compound  space group  case  functional  strain-induced change in total energy [meV per atom]  average in-plane stress (tensile positive) [GPa]
rhombohedral gallium aluminum phosphide (GaAlP2)  #166  +2% biaxial strain in the (0001) plane  PET-OMAD-S (machine-learned potential)  8.094  3.031